Simulation summary

Compound, Case, Method, Remark, "Core-level Mg 2p3/2 binding energy (from the vacuum level of the adsorbate-free surface, calibrated to one measured line) [eV]"
hydroxyl-terminated MgO(111) with 13.1 bridging OH groups per square nanometer, "surface Mg atom (bonded to 5 O, and to F of the adsorbate; 1.1 Å below the adsorbate-free surface's top heavy atom; one of 3 alike) beside reacted HF (split into F (on Mg) and H2O (with OH from the slab, with no bond to the surface)), coverage 1.09 per nm²", r²SCAN ΔSCF on r²SCAN+rVV10 geometries, "its lab check passed, but had no case like this; its calibration, in a metal, may not carry over; other products may be lower", 51.81